Simulation summary

## the gas-phase dissociative electron attachment e⁻ + VEtCl3 → VEtCl2⁻ (rearranged) + Cl
r2SCAN-D4//ωB97X-D3(BJ) results
remark: not checked against measurements
thermodynamic threshold (T = 0 K): 1.89 eV

## the gas-phase dissociation NiCl2(NCMe)⁻ (in loosely held pieces) → NiCl(NCMe) + Cl⁻, NCMe: acetonitrile
ωB97M-V//ωB97X-D3(BJ) results
remark: not checked against measurements
dissociation energy at 0 K: 1.88 eV

## O interstitial in a TaN(001)-electroded amorphous HfO2 stack with 4.8 extra O atoms per nm² of area, 3.2 Å inside the electrode from interface 1, 8.0×10¹³ per cm²
PBEsol results
remark: one site in one model; includes a wider rearrangement of the stack; only its sign was checked against measurements
change in n-type Schottky barrier height, ΔSBH_n (positive with rising EWF): 0.02 eV

## Na–Te pair (neutral atoms, isolated), lowest electronic state found
scalar-relativistic r2SCAN results
remark: the basis may hold a barely bound electron too tightly
gap from the lowest to the next electron configuration found with the atoms 0.2 Å apart: 0.75 eV
gap from the lowest to the next electron configuration found with the atoms 0.4 Å apart: 0.22 eV

## alpha-gallium oxide, interstitial tantalum atom
DD-RSH-CAM results
remark: this charge state isn't settled
distance between Ta and its nearest neighbor O in the +5 charge state: 1.85 Å
distance between Ta and its nearest neighbor O in the +3 charge state: 1.90 Å
distance between Ta and its nearest neighbor O in the +2 charge state: 2.05 Å

## slab model of the orthorhombic Pbcn HfO2 (111) surface (free-standing, 5 cation layers), indexed on a 4.9 × 5.7 × 5.2 Å cell, with 1 HF taken up on each face per 48 Å² cell
LDA on r2SCAN+rVV10 geometries results
remark: not checked against measurements
γ_surf (mean of both faces, relative to the crystal and free HF at 0 K): 0.66 J/m^2
energy above the monoclinic bulk (space group P21/c), with HF referenced to the free molecule at 0 K: 381.7 meV per cation
parent-crystal ΔE vs. bulk monoclinic (P21/c): 184.9 meV per cation
mean HF uptake energy per molecule, relative to the adsorbate-free film (negative if downhill): -2.752 eV

## gas-phase EI fragmentation pathway SnF2(NH2) + e⁻ → SnF(NH2) + F⁺ + 2e⁻
CCSD(T)//ωB97X-D3(BJ) results
remark: not checked against measurements
thermodynamic threshold (T = 0 K): 20.23 eV

## gaseous NbEtCl4⁻, doublet, anion of: tetrachloro(ethyl)niobium
ωB97X-D3(BJ) results
widest Cl–Nb–Cl angle: 175 degrees

## Si substituting for W at the (211) twin boundary in C11b WSi2, most stable site, one antisite atom per 0.85 nm²
r²SCAN results
minimum Si-Si interatomic distance measured from the antisite atom: 2.32 Å
distance from the Si antisite atom to the nearest W atom: 2.78 Å
Bader charge on the Si antisite atom: 0.04 e
atomic volume of the Si antisite from Voronoi tessellation: 15.4 Å^3

## Mo(NH3)(CO)5 adsorbed on the Mo/N-terminated (001) surface of β-Mo2N
RPBE//rev-vdW-DF2 results
remark: the same calculation in rev-vdW-DF2 missed its lab check
formation energy (reference states: Mo(s), CH4(g), H2O(g), NH3(g), H2(g)): 8.35 eV

## a-SiN:H ([H] = 20 at.%, cell composition Si44N62H26), reaction Si-H + H2O → Si-OH + H2 of one molecule with one Si-H bond, at one 1.49 Å bond picked for a low transition state, with the attacked Si bonded to 1 H and 3 N, and the leaving H to 1 Si, in the product
r2SCAN+rVV10 results
remark: the glass is a bond-switching model
partial charge of the attacked silicon from Bader analysis: 3.13 e
Bader charge of the oxygen from the molecule: -1.48 e

## unmodified WO3(001) in the monoclinic phase, ordered monolayer of the phosphonic acid C8H19O3P (R-PO(OH)2 → RPO3H* + H*, R = octyl, H* on a surface anion), 1.84 molecules per nm², 1 per cell
r2SCAN+rVV10 on rev-vdW-DF2 geometries results
remark: this kind of calculation missed its lab check; such changes were mostly too negative; protons moved, so the layer isn't quite the equation's product
ΔΦ (vacuum level shift, no band bending): -1.27 eV